Computed values

Compound; Symmetry; Case; Functional; Result
trigonal Pt2Al3; P-3m1, #164; pressure: 4 GPa; PBE; "electronic DOS in a window of about ±0.2 eV centered on the Fermi energy 0.173 states/eV per atom; free-carrier plasma energy averaged over all directions 5.463 eV; free-carrier plasma energy in the ab plane 5.964 eV; Drude plasma frequency for light polarized along c 4.289 eV; mean ρ_0 × λ over crystal directions 16.92 10⁻¹⁶ Ω m²; in-plane ρ_0 × λ (⊥ c) 14.19 10⁻¹⁶ Ω m²"
trigonal Ge2Ga2O5; P-3m1, #164; -; rev-vdW-DF2; formation energy from the elements -1.34 eV/atom
trigonal HfV2O6; P-3m1, #164; -; MACE-MPA-0 (machine-learned potential); bulk modulus B_0 244 GPa
trigonal HfSSe; P3m1, #156; -3% biaxial strain parallel to (0001); PBE+D3(BJ); "elastic strain energy 22.63 meV atom⁻¹; ⟨σ_∥⟩ (tension positive) -5.225 GPa"